First-principles data

| Formula | System | Functional | Remark | Result |
|---|---|---|---|---|
| anatase-type TiO2 | epitaxial (101) film, +1% in-plane biaxial strain, C2/m symmetry | r2SCAN+rVV10 | not checked against measurements | share of O in the valence band edge 0.97; share of Ti in the conduction band edge 0.98 |
| rutile TiO2 with 2 Ga for Ti and 1 O vacancy in 8 formula units | lowest arrangement found, (110) film clamped to the lattice of IrO2, space group P1 | r2SCAN+rVV10 | not checked against measurements; for one orientation of the dopants | share of O in the valence band edge 0.99; share of Ti in the conduction band edge 0.86; share of Ga in the conduction band edge 0.07; share of O in the conduction band edge 0.07 |
| Al-doped rutile TiO2 with 2 Al replacing Ti and 1 O vacancy per 16 formula units | pseudomorphic (110) film on IrO2, lowest-energy arrangement identified, monoclinic Cm | r2SCAN+rVV10 | not checked against measurements; the rutile cell can't hold a distortion that may lower it; for one orientation of the dopants | share of O in the valence band edge 0.99; share of Ti in the conduction band edge 0.93; share of O in the conduction band edge 0.06 |
| anatase-phase TiO2 with 2 Ti replaced by Y and 2 O replaced by F in a cell of 8 formula units | lowest-energy arrangement identified, zero stress, space group P-1 | r2SCAN+rVV10 | not checked against measurements; the anatase cell is partly reconstructed | share of O in the valence band edge 0.97; share of Ti in the conduction band edge 0.98 |
| anatase TiO2 with 1 Al for Ti and 1 Cl for O in 8 formula units | lowest arrangement found, stress-free, space group P1 | r2SCAN+rVV10 | not checked against measurements | share of O in the valence band edge 0.88; share of Cl in the valence band edge 0.08; share of Ti in the conduction band edge 0.96 |
| Er-doped anatase TiO2 with 1 Er on the Ti sublattice and 1 H at interstitial sites per 8 f.u. | minimum-energy configuration among those examined, no residual stress, sp. gr. Cm | r2SCAN+rVV10 | not checked against measurements; 4f levels left out | share of O in the valence band edge 0.96; share of Ti in the conduction band edge 0.97 |
| Ca-doped rutile TiO2 with 1 Ca replacing Ti and 1 O vacancy per 12 formula units | cell relaxed to zero stress, most favorable configuration found, in space group Pm | r2SCAN+rVV10 | not checked against measurements; the rutile cell is partly reconstructed; the rutile cell can't hold a distortion that may lower it | share of O in the valence band edge 0.97; share of Ti in the conduction band edge 0.95; share of O in the conduction band edge 0.05 |
| rutile cell of 16 TiO2 formula units with substitution of 1 Sc for Ti and 1 F for O | minimum-energy configuration among those examined, no residual stress, sp. gr. Cm | r2SCAN+rVV10 | not checked against measurements | share of O in the valence band edge 0.97; share of Ti in the conduction band edge 0.96 |
| perovskite CaTiO3 with 1 Ca replaced by La and 1 Ti by Al in a supercell of 8 formula units | one special quasirandom structure, stress-free, space group P1 | r2SCAN+rVV10 | not checked against measurements | share of O in the valence band edge 0.95; share of Ti in the conduction band edge 0.94 |
| perovskite polymorph of BiAlO3 | R3c, cell relaxed at zero pressure | r2SCAN+rVV10 | not checked against measurements | share of O in the valence band edge 0.83; share of Bi in the valence band edge 0.17; share of Bi in the conduction band edge 0.69; share of O in the conduction band edge 0.31 |
| perovskite polymorph of CaZrO3 | Cc phase under +3% (001) epitaxial strain | r2SCAN+rVV10 | not checked against measurements | share of O in the valence band edge 0.96; share of Zr in the conduction band edge 0.69; share of Ca in the conduction band edge 0.17; share of O in the conduction band edge 0.13 |
| perovskite polymorph of CaTiO3 | (110) film clamped to the lattice of SrRuO3, space group Pna21 | r2SCAN+rVV10 | not checked against measurements | share of O in the valence band edge 0.94; share of Ti in the conduction band edge 0.95 |
| perovskite-phase SrTiO3 with Hf occupying 1 of the Ti sites in 4 formula units | (111) epitaxy on SrRuO3, misfit fully accommodated elastically, film symmetry P1 | r2SCAN+rVV10 | not checked against measurements; for one orientation of the dopants | share of O in the valence band edge 0.98; share of Ti in the conduction band edge 0.95 |
| perovskite polymorph of TbScO3 | Pnma (No. 62), relaxed to zero stress | r2SCAN+rVV10 | not checked against measurements; 4f levels left out | share of O in the valence band edge 0.95; share of Sc in the conduction band edge 0.82; share of Tb in the conduction band edge 0.10; share of O in the conduction band edge 0.08 |
| (001)-stacked superlattice of MgO and BeO, both in the sodium chloride structure | space group P21, fully relaxed cell, 7/1 cation-plane repeat | r2SCAN+rVV10 | not checked against measurements; functionals give different space groups | share of O in the valence band edge 0.97; share of O in the conduction band edge 0.50; share of Mg in the conduction band edge 0.39; share of Be in the conduction band edge 0.11 |
| Ruddlesden-Popper Sr2TiO4 supercell (4 f.u.) in which Hf replaces 2 of the Ti atoms | lowest-energy arrangement identified, zero stress, space group P21/c | r2SCAN+rVV10 | not checked against measurements | share of O in the valence band edge 0.97; share of Ti in the conduction band edge 0.74; share of Hf in the conduction band edge 0.18; share of Sr in the conduction band edge 0.05 |